Simulation summary

crystal & system & functional & remark & stable charge q between the valence and conduction band edges of a-InGaZn$_4$O$_7$ [e] \\
\hline
regular O atom (as a self-trapping site) near the interface of amorphous HfO2 on amorphous InGaZn4O7 & z = 2.3 Å into a-InGaZn$_4$O$_7$ (z = 0 at interface 1), bonding neighbors: 1 Ga, 1 In, 1 Zn & TASK & one site in one model; shallow levels aren't counted & 0.00 \\